Computed values

| Crystal | Case | Method | Remark | Density of states within about 0.2 eV of the Fermi level [states/eV per atom] |
|---|---|---|---|---|
| (010) α-ZrSi surface | film 9.5 angstroms in thickness | PBEsol | doubtful | 0.380 |